Simulation summary

Formula, Case, Functional, Remark, Log10 of the rate constant of the reaction from the adsorbed state in s⁻¹ (250 °C)
"OH-covered Cu2O(100) (5.6 bridging OH per nm²), a model for native Cu oxide", "reaction Hf(NMe2)4 → Hf(NMe2)3* + NMe2* (Hf(NMe2)4 = tetrakis(dimethylamido)hafnium) at a full inhibitor layer of acetylacetone (enol) (bound by Hacac + OH* → C5H7O2* + H2O; 2.8 per nm²), in-plane cell area 1.43 nm², pressure of the gas 10 Pa", transition-state theory on HSE06-D3(BJ)//r²SCAN+rVV10, not checked against measurements; a higher saddle may lie on the way; an unconfirmed saddle; with estimated vibrations, -25.1